[HSE06//r2SCAN+rVV10] 2×1-reconstructed Si0.5Ge0.5(100) surface, one H on each dimer atom, after it has adsorbed 3.3 HCl per nm², removal of one surface atom as GeH2(g), 1.23 nm² slab cell (remark: not checked against measurements; a rebuilt layer, which a real surface needn't reach; an upper bound; one random arrangement of the alloy): removal energy (at the easiest site found, with any ligands taken from the surface) = 2.51 eV
[HSE06//r2SCAN+rVV10] Cl-passivated Si(111) slab, one Cl per top Si atom, with 1.7 Cl per square nanometre adsorbed on it, removal of one surface atom as SiCl2(g), 1.15 nm² slab cell (remark: not checked against measurements; a rebuilt layer, which a real surface needn't reach; an upper bound): removal energy (at the easiest site found, with any ligands taken from the surface) = 1.33 eV